First-principles data

crystal, symmetry, case, method, N(E) within ~0.4 eV of EF [states/eV per atom]
Hf3N4Zr, "Pm-3m, No. 221", -, GGA-PBEsol, 0.295
LaNi2P2, I4/mmm, "neutral La vacancy, 25-atom cell", GGA-PBEsol, 0.574